DFT results

BaCo2Si [Pmmn] by TM => total magnetic moment per atom 0.7 μB per atom
Cs2CaMn2Te4 [C2/m] by CAM-B3LYP => total magnetic moment per atom 0.0 μB per atom
full-Heusler MnCo2Sn, (111)-plane biaxial strain: +0.5% by HSEsol => total magnetic moment per atom 1.5 μB per atom; vs experiment: unstrained MnCo2Sn (Fm-3m): saturation moment per atom = 1.27 μB
VRuCoIn [P4mm] by DFT-LDA => total magnetic moment per atom 0.2 μB per atom
LiMgLa2Co2Si4 [C222] by HSEsol => total magnetic moment per atom 0.3 μB per atom
Cs2VBr4I2 [I4/mmm] by r2SCAN-L (remark: doubtful: the cells may be in different spin or electronic states, so their differences needn't come from the stated change) => total magnetic moment per atom 0.1 μB per atom
HfCr2N [Cm] by DFT (PBEsol) (remark: doubtful) => total magnetic moment per atom 0.1 μB per atom
ScNbMnFe [P42/mmc], (001)-plane biaxial strain: +4.5% by LDA (VWN) => total magnetic moment per atom 0.1 μB per atom